DFT results

Crystal, Symmetry, Functional, Result
Ti3Au2Ga, P4/mmm, DFT (r2SCAN), "electrons per atom (filled shells, Ti 3d) 2.9; band centre from the Fermi level (filled shells, Ti 3d) -1.75 eV; electrons per atom (filled shells, Au 5d) 9.6; band centre from the Fermi level (filled shells, Au 5d) -5.28 eV; electrons per atom (filled shells, Ga 4s) 1.1; band centre from the Fermi level (filled shells, Ga 4s) -6.95 eV"
BaSrMgP₂, #36, r²SCAN+rVV10, field gradient Vzz (Ba) 12.0 ×10²¹ V/m²; field gradient's asymmetry (Ba) 0.57; quadrupole coupling size (Ba) 68.6 MHz; highest NQR line (Ba) 36.1 MHz; field gradient Vzz (Sr) 6.70 ×10²¹ V/m²; field gradient's asymmetry (Sr) 0.37